First-principles data

NdNiSb2 [P4/nmm] by r²SCAN => average volume per atom 23.9 A^3/atom
tetragonal Al$_4$AgCu$_3$Pt$_2$Rh$_2$Ti$_4$ [#121] by GGA-PBEsol => average volume per atom 14.2 A^3/atom
KCaBrI2 [P21/m] by r²SCAN => average volume per atom 41.9 A^3/atom
rhombohedral titanium chloride TiCl$_2$ [#160] by r2SCAN+D3(BJ) => average volume per atom 19.0 A^3/atom